DFT results

| compound | space group | case | functional | remark | total magnetic moment per atom [μB/atom] |
|---|---|---|---|---|---|
| MnGeO<sub>4</sub> | Cmmm | - | revPBE | not the ground state | 0.50 |
| CoCu | P6<sub>3</sub>/mmc | - | AM05 | - | 0.76 |
| Sr<sub>2</sub>CaRu<sub>3</sub>O<sub>9</sub> | Cmmm | - | DFT (LDA) | - | 0.15 |
| Fe<sub>3</sub>PtB<sub>4</sub> | Imm2 | on the lattice of Fe3NiB4 | DFT-PBE | - | 0.42 |